DFT results

1. SrAgO2 (P4/mmm), +1.6% uniaxial strain along [001]: SevenNet-l3i5 (machine-learned potential) (remark: without LO-TO splitting) highest-frequency Γ mode without LO–TO splitting 532 1/cm
2. rhombohedral BaPdInAl (R3m): HSE06 hybrid DFT (remark: without LO-TO splitting) highest-frequency Γ mode without LO–TO splitting 258 1/cm
3. La2PTe (P4/mmm): PET-OMat-S (machine-learned potential) (remark: without LO-TO splitting) highest-frequency Γ mode without LO–TO splitting 190 1/cm
4. tetragonal ScZrN2 (P4/mmm), ε_[110] = -0.5%, uniaxial: DFT (PBEsol) (remark: without LO-TO splitting) highest-frequency Γ mode without LO–TO splitting 524 1/cm
5. Lu2In (P63/mmc), on the lattice of Y2In: HSE06 hybrid DFT (remark: without LO-TO splitting) highest-frequency Γ mode without LO–TO splitting 127 1/cm
6. rhombohedral In2SSe2 (R-3m): r2SCAN+D3(BJ) (remark: without LO-TO splitting) highest-frequency Γ mode without LO–TO splitting 236 1/cm
7. tetragonal CaIr2SiPb (I4mm): N12 (remark: without LO-TO splitting) highest-frequency Γ mode without LO–TO splitting 385 1/cm
8. ZrN (P-62m), +2.4% biaxial strain in the (0001) plane: DFT-LDA (remark: without LO-TO splitting) highest-frequency Γ mode without LO–TO splitting 642 1/cm
9. rhombohedral Mn3Fe5 (R32): DFT (PBEsol) (remark: without LO-TO splitting) highest-frequency Γ mode without LO–TO splitting 352 1/cm
10. tetragonal NaMgBN2 (I-4m2): PET-OMAD-S (machine-learned potential) (remark: without LO-TO splitting) highest-frequency Γ mode without LO–TO splitting 1673 1/cm
11. ZnPSe2S (P-1): MACE-MPA-0+D3(BJ) (machine-learned potential) (remark: without LO-TO splitting) highest-frequency Γ mode without LO–TO splitting 529 1/cm
12. orthorhombic Ca4SeTe3 (Cmmm): r2SCAN meta-GGA (remark: without LO-TO splitting) highest-frequency Γ mode without LO–TO splitting 242 1/cm
13. trigonal WSiGe (P3_212), lattice parameters set to TaSiGe values: PET-OMat-S (machine-learned potential) (remark: without LO-TO splitting) highest-frequency Γ mode without LO–TO splitting 331 1/cm
14. orthorhombic InAl5As6 (C222): PET-OMat-S+D3(BJ) (machine-learned potential) (remark: without LO-TO splitting) highest-frequency Γ mode without LO–TO splitting 383 1/cm
15. H3F2 (P1), at 3 GPa: PET-OMAD-S+D3(BJ) (machine-learned potential) (remark: without LO-TO splitting) highest-frequency Γ mode without LO–TO splitting 4167 1/cm
16. rhombohedral RbInO2 (R3m): MACE-MPA-0 (machine-learned potential) (remark: without LO-TO splitting) highest-frequency Γ mode without LO–TO splitting 431 1/cm